Calculated properties

We ran r²SCAN molecular dynamics on a recoiling As atom in InGaAs2 (CuAu-ordered zinc blende structure, bonded to 2 Ga and 2 In, 144-atom cell at 0 K, kicked along [-1 0.25 0.08], 41° from pointing at a bonded neighbour, on a line that passes 1.6 Å from the Ga atom 1.9 Å ahead) and found that its maximum excursion d_max of the primary knock-on atom (PKA) following a recoil of 17.2 eV is 4.66 Å.